* fivefold-coordinated site on ScF$_{3}$(100), reaction Sc* + 3 F* + NH3(g) → Sc vacancy + ScF3(NH3)(g) at a top Sc atom (originally bonded to 5 F), 1.62 nm² cell: r2SCAN+rVV10 (remark: not checked against measurements; the vacancy's form may be peculiar to r2SCAN+rVV10) overall reaction energy per atom removed 3.90 eV
* gas-phase dissociative ionization e⁻ + Sn(OH)(Me-amd) → Sn(Me-amd) + OH⁺ + 2 e⁻, Me-amd: N,N'-dimethylacetamidinato: ωB97M-V//ωB97X-D3(BJ) (remark: not checked against measurements) thermochemical threshold energy at 0 K 16.91 eV
* amorphous SiO$_{2}$ surface with F at an areal density of 4.1 atoms/nm², O atom (in C3H6O; bonded to C, and to Si of the surface) of reacted acetone (inserted into a surface Si-O bond), coverage 0.69 per nm²: r2SCAN ΔSCF on r2SCAN+rVV10 geometries (remark: its lab check passed, but had no case like this; one small patch, and a learned potential made the glass; the surface is metastable, as it has a lower form; other products may be lower) core-level O 1s binding energy (from the vacuum level of the adsorbate-free surface, calibrated to one measured line) 538.25 eV, core-level O 1s binding-energy shift (relative to the substrate's own line) -0.55 eV, initial-state part of the O 1s shift (relative to the substrate's own line) -0.30 eV, final-state (screening) part of the O 1s shift (relative to the substrate's own line) -0.25 eV
* neutral Rh atom interacting with a neutral Lu atom in vacuum, lowest electronic state found, relative to the separate atoms: scalar-relativistic r2SCAN (remark: not checked against measurements) interaction energy (0.35 Å apart) 10621.8 eV, interaction energy (0.4 Å apart) 7252.2 eV, interaction energy (0.45 Å apart) 5054.2 eV, interaction energy (0.5 Å apart) 3538.6 eV, interaction energy (0.6 Å apart) 1861.0 eV, interaction energy (0.7 Å apart) 1050.9 eV